Simulation summary

crystal & case & method & remark & vertical photoionization energy (electron release from charge -2) [eV] \\
\hline
monoclinic HfO2 & pair made of substitutional Sc on the Hf site and a H interstitial, overall spin moment 1 μB when the defect charge is -1, 0 μB when it is -2 & r²SCAN & one charge is never the lowest (negative U); the pair isn't bound at some charges; such energies were too low in their lab check & 3.88 \\